formula	theory	work of separation [J/m²]	shortest distance across [Å]	contact potential [eV]
orthorhombic ZrTe₅(010)/hexagonal Zr₅Ge₃(0001) stack	r²SCAN+rVV10	2.19	2.83	1.61